Computed values

tetragonal Pt9Zr2Mg [P4/mmm], +1% (110) biaxial strain; PET-MAD-S 1.6 (machine-learned potential); strain energy per atom: 2.766 meV per atom; ⟨σ_∥⟩ (tension positive): 2.748 GPa
monoclinic ordered Mn8Sn0.5Ge0.5 [C2/m], uniaxial strain ε = +3.6% along [010]; r2SCAN; strain energy per atom: 9.717 meV per atom; axial stress under uniaxial loading (tensile positive): 7.449 GPa
orthorhombic In2NiYb [Cmcm], uniaxial strain ε = -1% along [010]; MACE-MPA-0 (machine-learned potential); strain energy per atom: 0.324 meV per atom; axial stress under uniaxial loading (tensile positive): -0.471 GPa
monoclinic VCsAs2O7 [C2], under biaxial strain of +4.5% in the (010) plane, other dimensions fixed; PET-OMat-S (machine-learned potential); strain energy per atom: 15.53 meV per atom; ⟨σ_∥⟩ (tension positive): 2.569 GPa
Cs2Hg2Te3 [C2/m], +3% shear strain between [100] and [010]; r2SCAN; strain energy per atom: 1.203 meV per atom; shear stress: 0.295 GPa
orthorhombic SnGe2SiO8 [Cmmm], under uniaxial strain of +1.6% in the [010] direction, other dimensions fixed; MACE-MPA-0 (machine-learned potential); strain energy per atom: 3.182 meV per atom; axial stress under uniaxial loading (tensile positive): 6.262 GPa
rhombohedral gallium [R-3m], -0.75% (0001) biaxial strain; PBEsol (remark: doubtful); strain energy per atom: 0.852 meV per atom
h-BN [P63/mmc], +1.5% uniaxial strain along [1-100]; rev-vdW-DF2; strain energy per atom: 5.039 meV per atom; axial stress under uniaxial loading (tensile positive): 12.25 GPa
monoclinic BiCuBaS3 [P2_1/m], uniaxial strain ε = -0.75% along [010]; MACE-MPA-0 (machine-learned potential); strain energy per atom: 0.325 meV per atom; axial stress under uniaxial loading (tensile positive): -0.535 GPa
orthorhombic NiCoCr4B4 [Pmmm], -2% (100) biaxial strain; MACE-MPA-0 (machine-learned potential); strain energy per atom: 11.23 meV per atom; ⟨σ_∥⟩ (tension positive): -10.63 GPa
TaMoN [P4/nmm], +2% uniaxial strain along [001], other dimensions held; PET-OMAD-S (machine-learned potential); strain energy per atom: 7.929 meV per atom; axial stress under uniaxial loading (tensile positive): 10.09 GPa
HP-clinoenstatite magnesium metasilicate, +1.8% shear deformation between [001] and [010]; r2SCAN; strain energy per atom: 1.037 meV per atom; shear stress: 1.826 GPa
monoclinic PdTeI2 [P2_1/m], +2.25% shear deformation between [100] and [010]; rev-vdW-DF2; strain energy per atom: 0.829 meV per atom; shear stress: 0.386 GPa
tetragonal ZrAu3NaTe4 [P-42m], -1.2% (100) biaxial strain; PET-MAD-S 1.6 (machine-learned potential); strain energy per atom: 1.584 meV per atom; ⟨σ_∥⟩ (tension positive): -0.674 GPa
tetragonal ZnHg2Mg2Te5 [I-4m2], under biaxial strain of +2% in the (001) plane, other dimensions fixed; SevenNet-l3i5 (machine-learned potential); strain energy per atom: 6.187 meV per atom; ⟨σ_∥⟩ (tension positive): 1.380 GPa
trigonal Ni4Pt3Ge4 [P3m1], uniaxial strain ε = +2.4% along [0001]; MACE-MPA-0 (machine-learned potential); strain energy per atom: 1.902 meV per atom; axial stress under uniaxial loading (tensile positive): 1.741 GPa
chalcopyrite copper aluminum diselenide [I-42d], under biaxial strain of +3% in the (100) plane, other dimensions fixed; MACE-MPA-0 (machine-learned potential); strain energy per atom: 16.13 meV per atom; ⟨σ_∥⟩ (tension positive): 3.612 GPa
tetragonal Al3Ni2Co3Ti2 [P4mm], uniaxial strain ε = +1.5% along [100]; CHGNet 0.3.0 (machine-learned potential); strain energy per atom: 0.366 meV per atom; axial stress under uniaxial loading (tensile positive): 0.650 GPa
monoclinic tetraphosphorus nonasulfide [P2_1/c], uniaxial strain ε = -1% along [100]; PET-OMAD-S+D3(BJ) (machine-learned potential); strain energy per atom: 0.172 meV per atom; axial stress under uniaxial loading (tensile positive): -0.242 GPa
rhombohedral Sn7S2Se2Te3 [R-3m], -2.4% (0001) biaxial strain; r2SCAN; strain energy per atom: 7.475 meV per atom; ⟨σ_∥⟩ (tension positive): -1.766 GPa
MoRu5 [Cmmm], -1% biaxial strain in the (001) plane; PET-OMat-S (machine-learned potential); strain energy per atom: 3.352 meV per atom; ⟨σ_∥⟩ (tension positive): -3.866 GPa
YSi2 [P6/mmm], +2% uniaxial strain along [0001]; HSE06 (remark: doubtful); strain energy per atom: 2.308 meV per atom
tetragonal SnCo2Fe [P4/mmm], -0.8% (001) biaxial strain; MACE-MPA-0 (machine-learned potential); strain energy per atom: 0.763 meV per atom; ⟨σ_∥⟩ (tension positive): -1.117 GPa
trigonal Sn3Hf2S2Se8 [P3m1], +3% (0001) biaxial strain; r2SCAN+D3(BJ); strain energy per atom: 18.93 meV per atom; ⟨σ_∥⟩ (tension positive): 3.866 GPa
hexagonal InGeP [P6_3mc], -3% (11-20) biaxial strain; PBEsol (remark: doubtful); strain energy per atom: 5.492 meV per atom
cubic titanium disulfide [Fd-3m], +3.38% shear deformation between [001] and [110]; r2SCAN; strain energy per atom: 2.925 meV per atom; shear stress: 1.448 GPa
trigonal HfSc2Ba3O9 [P-3m1], under biaxial strain of +1% in the (0001) plane, other dimensions fixed; SevenNet-0 (machine-learned potential); strain energy per atom: 2.554 meV per atom; ⟨σ_∥⟩ (tension positive): 2.675 GPa
AsSe [P21/c], -1% uniaxial strain along [010]; MACE-MPA-0+D3(BJ) (machine-learned potential); strain energy per atom: 0.171 meV per atom; axial stress under uniaxial loading (tensile positive): -0.207 GPa
hexagonal Al3Zn2NiY3 [P-62m], uniaxial strain ε = +2% along [0001]; MACE-MPA-0 (machine-learned potential); strain energy per atom: 1.942 meV per atom; axial stress under uniaxial loading (tensile positive): 1.621 GPa
monoclinic Na2BaGeSSe3 [Cm], -1% (001) biaxial strain; SevenNet-0 (machine-learned potential); strain energy per atom: 0.709 meV per atom; ⟨σ_∥⟩ (tension positive): -0.407 GPa
Fe [Fm-3m], +1.5% uniaxial strain along [111], other dimensions held; EAM (force field); strain energy per atom: 0.370 meV per atom; axial stress under uniaxial loading (tensile positive): 0.626 GPa
rhombohedral CdPb4S3Se2 [R3m], +1.5% (11-20) biaxial strain; SevenNet-l3i5 (machine-learned potential); strain energy per atom: 1.757 meV per atom; ⟨σ_∥⟩ (tension positive): 0.356 GPa